Computed values

Q: What does transition-state theory on r2SCAN+rVV10 give for the reaction Si3H8(g) → Si2H5* + SiH3* (dissociative adsorption) at neighbouring atoms of two dimers in one row (bare Si and bare Si) on otherwise H-covered Si(001)-2×1 (2.36 nm² cell) (remark: this method missed its lab check on barriers)?
A: The log k (base 10, s⁻¹) referenced to the adsorbed state, T = 800 °C is 10.7 and the log k (base 10, s⁻¹) referenced to the adsorbed state, T = 1000 °C is 10.9.

Q: What does transition-state theory on HSE06-D3(BJ)//r2SCAN+rVV10 give for the etch step (*O)3SiF + HF(g) + HF(g) → (*O)2SiF2 + *OH + HF(g) (HF breaking the Si-O back bond, with a second HF as the proton's relay) on a-SiO₂ (1.4 free OH nm⁻²) (at the Si that starts bonded to F at 1.58, O at 1.63, O at 1.63 and O at 1.65 Å, whose 1.65 Å bond breaks, 1.45 nm² cell) (remark: r2SCAN+rVV10 missed its lab check on barriers; a lower adsorbed state, with the proton already passed, may exist; a lower path may exist; one patch of a glass that a learned potential made; one site of one small amorphous model; other bonds change too; the surface is metastable, as it has a lower form)?
A: The decadic logarithm of the barrier-crossing rate constant in s⁻¹ from the adsorbed state at 25 °C is -4.7, the decadic logarithm of the barrier-crossing rate constant in s⁻¹ from the adsorbed state at 250 °C is 2.6 and the decadic logarithm of the barrier-crossing rate constant in s⁻¹ from the adsorbed state at 600 °C is 6.5.

Task: estimate the transition-state theory on RPBE//r2SCAN+rVV10 result for the reaction CH3* + H* → CH4(g) (recombinative desorption) at the two atoms of one dimer (Si-CH3 and Ge-H) on otherwise H-saturated Si(001)(2×1) (2.36 nm² cell) (remark: r2SCAN+rVV10 missed its lab check on barriers; a higher saddle may lie on the way; other bonds change too; the surface rearranged as it relaxed).
Answer: log₁₀ of the first-order rate constant for barrier crossing at 400 °C, in s⁻¹ -4.0, log₁₀ of the first-order rate constant for barrier crossing at 600 °C, in s⁻¹ 0.0, log₁₀ of the first-order rate constant for barrier crossing at 800 °C, in s⁻¹ 2.5 and log₁₀ of the first-order rate constant for barrier crossing at 1000 °C, in s⁻¹ 4.3